Q: What does r²SCAN give for Heusler Co2MnSb in Fm-3m?
A: The rms atomic displacement of cobalt per Cartesian direction at 298 K is 0.066 angstrom, the rms atomic displacement of manganese per Cartesian direction at 298 K is 0.067 angstrom and the rms atomic displacement of antimony per Cartesian direction at 298 K is 0.060 angstrom.

Q: What does r²SCAN give for Li<sub>5</sub>ReN<sub>4</sub> in Pmmn?
A: The rms atomic displacement of lithium per Cartesian direction at 298 K is 0.109 angstrom, the rms atomic displacement of rhenium per Cartesian direction at 298 K is 0.061 angstrom and the rms atomic displacement of nitrogen per Cartesian direction at 298 K is 0.082 angstrom.

Task: estimate the r²SCAN result for DyBi<sub>2</sub>O<sub>4</sub>I in P4/mmm.
Answer: rms atomic displacement of dysprosium per Cartesian direction at 298 K 0.077 angstrom, rms atomic displacement of bismuth per Cartesian direction at 298 K 0.076 angstrom, rms atomic displacement of oxygen per Cartesian direction at 298 K 0.085 angstrom and rms atomic displacement of iodine per Cartesian direction at 298 K 0.115 angstrom

Task: estimate the r²SCAN result for MgZnO<sub>2</sub> in P3m1.
Answer: rms atomic displacement of magnesium per Cartesian direction at 298 K 0.079 angstrom, rms atomic displacement of zinc per Cartesian direction at 298 K 0.083 angstrom and rms atomic displacement of oxygen per Cartesian direction at 298 K 0.081 angstrom

Task: estimate the r²SCAN result for Cd<sub>4</sub>OF<sub>6</sub> in P4<sub>2</sub>/nmc.
Answer: rms atomic displacement of cadmium per Cartesian direction at 298 K 0.088 angstrom, rms atomic displacement of oxygen per Cartesian direction at 298 K 0.088 angstrom and rms atomic displacement of fluorine per Cartesian direction at 298 K 0.107 angstrom

Q: What does r2SCAN+U give for CaNi<sub>4</sub>O<sub>8</sub> in R-3m?
A: The rms atomic displacement of calcium per Cartesian direction at 298 K is 0.093 angstrom, the rms atomic displacement of nickel per Cartesian direction at 298 K is 0.066 angstrom and the rms atomic displacement of oxygen per Cartesian direction at 298 K is 0.076 angstrom.

Task: estimate the r²SCAN result for Sr3ErRhO6 in R-3c.
Answer: rms atomic displacement of strontium per Cartesian direction at 298 K 0.074 angstrom, rms atomic displacement of erbium per Cartesian direction at 298 K 0.061 angstrom, rms atomic displacement of rhodium per Cartesian direction at 298 K 0.055 angstrom and rms atomic displacement of oxygen per Cartesian direction at 298 K 0.081 angstrom

Q: What does r²SCAN give for Ta<sub>5</sub>W<sub>3</sub> in P4/mmm?
A: The rms atomic displacement of tantalum per Cartesian direction at 298 K is 0.059 angstrom and the rms atomic displacement of tungsten per Cartesian direction at 298 K is 0.057 angstrom.

Task: estimate the r²SCAN result for LiTa3O8 in C2/c.
Answer: rms atomic displacement of lithium per Cartesian direction at 298 K 0.148 angstrom, rms atomic displacement of tantalum per Cartesian direction at 298 K 0.066 angstrom and rms atomic displacement of oxygen per Cartesian direction at 298 K 0.080 angstrom

Q: What does r²SCAN give for Tb<sub>3</sub>Si<sub>2</sub>S<sub>8</sub>I in C2/c?
A: The rms atomic displacement of terbium per Cartesian direction at 298 K is 0.101 angstrom, the rms atomic displacement of silicon per Cartesian direction at 298 K is 0.088 angstrom, the rms atomic displacement of sulfur per Cartesian direction at 298 K is 0.100 angstrom and the rms atomic displacement of iodine per Cartesian direction at 298 K is 0.131 angstrom.

Task: estimate the r2SCAN+U result for Ba<sub>3</sub>MnRu<sub>2</sub>O<sub>9</sub> in P-3m1.
Answer: rms atomic displacement of barium per Cartesian direction at 298 K 0.075 angstrom, rms atomic displacement of manganese per Cartesian direction at 298 K 0.074 angstrom, rms atomic displacement of ruthenium per Cartesian direction at 298 K 0.053 angstrom and rms atomic displacement of oxygen per Cartesian direction at 298 K 0.085 angstrom

Task: estimate the r2SCAN+U result for Mg<sub>3</sub>VO<sub>4</sub> in P2/c.
Answer: rms atomic displacement of magnesium per Cartesian direction at 298 K 0.064 angstrom, rms atomic displacement of vanadium per Cartesian direction at 298 K 0.055 angstrom and rms atomic displacement of oxygen per Cartesian direction at 298 K 0.064 angstrom

Task: estimate the r²SCAN result for Cu<sub>2</sub>As in P4/nmm.
Answer: rms atomic displacement of copper per Cartesian direction at 298 K 0.117 angstrom and rms atomic displacement of arsenic per Cartesian direction at 298 K 0.095 angstrom

Task: estimate the r²SCAN result for Cu2InAlS4 in I-42m.
Answer: rms atomic displacement of copper per Cartesian direction at 298 K 0.126 angstrom, rms atomic displacement of indium per Cartesian direction at 298 K 0.100 angstrom, rms atomic displacement of aluminum per Cartesian direction at 298 K 0.090 angstrom and rms atomic displacement of sulfur per Cartesian direction at 298 K 0.094 angstrom

Q: What does r²SCAN give for Ca2BiAlO6 in P21/c?
A: The rms atomic displacement of calcium per Cartesian direction at 298 K is 0.080 angstrom, the rms atomic displacement of bismuth per Cartesian direction at 298 K is 0.054 angstrom, the rms atomic displacement of aluminum per Cartesian direction at 298 K is 0.063 angstrom and the rms atomic displacement of oxygen per Cartesian direction at 298 K is 0.080 angstrom.

Q: What does r²SCAN give for base-centered orthorhombic (BCO) TiNi?
A: The rms atomic displacement of titanium per Cartesian direction at 298 K is 0.078 angstrom and the rms atomic displacement of nickel per Cartesian direction at 298 K is 0.083 angstrom.

Task: estimate the r²SCAN result for NiPdGe in P4/nmm.
Answer: rms atomic displacement of nickel per Cartesian direction at 298 K 0.074 angstrom, rms atomic displacement of palladium per Cartesian direction at 298 K 0.085 angstrom and rms atomic displacement of germanium per Cartesian direction at 298 K 0.074 angstrom

Q: What does r2SCAN+U give for ZnNiMnF<sub>6</sub> in P-31c?
A: The rms atomic displacement of zinc per Cartesian direction at 298 K is 0.089 angstrom, the rms atomic displacement of nickel per Cartesian direction at 298 K is 0.082 angstrom, the rms atomic displacement of manganese per Cartesian direction at 298 K is 0.084 angstrom and the rms atomic displacement of fluorine per Cartesian direction at 298 K is 0.103 angstrom.

Q: What does r²SCAN give for alpha-quartz-type BAsO<sub>4</sub>?
A: The rms atomic displacement of boron per Cartesian direction at 298 K is 0.073 angstrom, the rms atomic displacement of arsenic per Cartesian direction at 298 K is 0.063 angstrom and the rms atomic displacement of oxygen per Cartesian direction at 298 K is 0.088 angstrom.

Task: estimate the r²SCAN result for YScW<sub>2</sub>N<sub>6</sub> in C2/c.
Answer: rms atomic displacement of yttrium per Cartesian direction at 298 K 0.069 angstrom, rms atomic displacement of scandium per Cartesian direction at 298 K 0.072 angstrom, rms atomic displacement of tungsten per Cartesian direction at 298 K 0.062 angstrom and rms atomic displacement of nitrogen per Cartesian direction at 298 K 0.086 angstrom

Task: estimate the r²SCAN result for wollastonite-2M (CaSiO<sub>3</sub>).
Answer: rms atomic displacement of calcium per Cartesian direction at 298 K 0.080 angstrom, rms atomic displacement of silicon per Cartesian direction at 298 K 0.068 angstrom and rms atomic displacement of oxygen per Cartesian direction at 298 K 0.092 angstrom

Task: estimate the r2SCAN+rVV10 result for SrCaMgAsP in Cmc2<sub>1</sub>.
Answer: rms atomic displacement of strontium per Cartesian direction at 298 K 0.108 angstrom, rms atomic displacement of calcium per Cartesian direction at 298 K 0.099 angstrom, rms atomic displacement of magnesium per Cartesian direction at 298 K 0.097 angstrom, rms atomic displacement of arsenic per Cartesian direction at 298 K 0.088 angstrom and rms atomic displacement of phosphorus per Cartesian direction at 298 K 0.099 angstrom

Q: What does r2SCAN+rVV10 give for Sr<sub>2</sub>CaAs<sub>2</sub> in Ibam?
A: The rms atomic displacement of strontium per Cartesian direction at 298 K is 0.123 angstrom, the rms atomic displacement of calcium per Cartesian direction at 298 K is 0.115 angstrom and the rms atomic displacement of arsenic per Cartesian direction at 298 K is 0.110 angstrom.

Task: estimate the r²SCAN result for Na<sub>2</sub>Dy<sub>2</sub>B<sub>2</sub>TeO<sub>10</sub> in P2<sub>1</sub>/c.
Answer: rms atomic displacement of sodium per Cartesian direction at 298 K 0.129 angstrom, rms atomic displacement of dysprosium per Cartesian direction at 298 K 0.066 angstrom, rms atomic displacement of boron per Cartesian direction at 298 K 0.076 angstrom, rms atomic displacement of tellurium per Cartesian direction at 298 K 0.061 angstrom and rms atomic displacement of oxygen per Cartesian direction at 298 K 0.088 angstrom